monoclinic TlBiO2 in C2/c by r2SCAN → mean atomic volume 21.9 Å³ per atom